Computed values

Within B3LYP-D3(BJ), HF with acetic acid, 200 °C, 15000 Pa (remark: the pressure is the additive's, beside 1,000 Pa of HF) is found to have a helper's saddle energy on nitride of -0.28 eV and a helper's saddle energy on oxide of 0.12 eV.